DFT results

AM05 predicts that NaNF₆ (space group Fm3̄m, #225) has a volume of 14.3 Å³/atom.

DFT (PBEsol) gives BaAlGaO₃F₂ (space group P6̄2c, #190) a formation energy of -2.96 eV/atom.

r2SCAN meta-GGA predicts that intermetallic CoIrAl₂ (space group P4/mmm, #123) (remark: doubtful: it includes the strain energy of another functional's geometry) has a formation energy of -0.80 eV/atom.

DFT (PBE) gives copper aluminum gallium oxide (Cu₂AlGaO₄) (space group P3̄m1, #164) (-1.6% biaxial strain in the (10-10) plane) a volume of 10.6 Å³/atom.